Simulation summary

Within mBJ, orthorhombic SiGe [No. 36] is found to have a theoretical widest DOS gap near the Fermi level E_F of 0.865 eV and a theoretical energy gap between occupied and unoccupied states of 0.865 eV. As measured, Si0.5Ge0.5 (alloy, amorphous) has an optical gap of 1.43 eV (film, hydrogenated a-Si,Ge:H, about 50 at.% Ge, magnetron sputtered, Tauc plot).

Within DFT-PBEsol, the (110) facet of tetragonal Sc3Au2Cu [No. 123] (4.7 Å thick) is found to have a γ_surf of 1.29 J/m2.

Within MS0, the neutral point defect Va_N (next to 3 Al and 1 In) in trigonal InAlN2 [No. 156] (36-atom simulation cell) (remark: doubtful) is found to have a net spin magnetic moment per cell of 0.479 μB and a maximum atom-resolved spin moment of 0.016 μB.

Within DFT-r2SCAN, orthorhombic Zr3Rh2PdAlIn2 [No. 38] is found to have a B_0 of 138 GPa.